{"compound": "amorphous Ge20S80", "method": "r2SCAN+D3", "remark": "a learned potential made the glass", "calculated E_g excluding tail states [eV]": 2.47}